DFT results

At the PBEsol level, the (110) surface of NaPbIrH6 (space group F-43m) (10.4 Å film) shows an E$_{vac}$ − E$_{VBM}$ of 4.77 eV.
According to PBEsol, hexagonal NbRuSi (space group P-62m) has a theoretical E$_{gap}$ of 0.00 eV. Measurements on NbRuSi (TiFeSi type, oI36, Ima2) find a band gap of 0 eV (a metal, no gap).
According to r²SCAN, H$_{\mathrm{i}}^{0}$ in monoclinic RbScCr$_{2}$O$_{8}$ (space group C2/m) (48 atoms per supercell) has a total magnetic moment per cell of 1 μ_B and a largest atomic spin magnetic moment of 0.778 μ_B.
According to HSE03, the (110) surface plane of monoclinic Ba$_{2}$Ca$_{3}$Ag$_{2}$ (space group C2/m) (thickness t = 4.2 Å) has a vacuum work function of 2.47 eV.
According to HSE06, the (311) surface plane of Pd (thickness t = 5.8 Å) (remark: doubtful: it includes the strain energy of another functional's geometry) has a surface formation energy of 1.55 J m⁻². In experiments on Pd (fcc, Fm-3m), the mean surface energy is 2.1 J/m².
At the v2-sregTM level, Ga substituting for Cu in Cu3AsS4 (space group P-43m) (1 in 12) shows a DOS within ~0.4 eV of E$_{F}$ of 0.365 states/eV per atom.
According to r²SCAN+rVV10, triclinic ordered MoOI$_{0.5}$Cl$_{3.5}$ (space group P1) has a mean nearest-neighbour distance of I of 2.660 Å.
At the r²SCAN level, a slab cut parallel to the (0001) plane of Mn$_{3}$Co (thickness t ≈ 8 Å) shows a DOS within ~0.2 eV of E$_{F}$ of 1.243 states/eV per atom.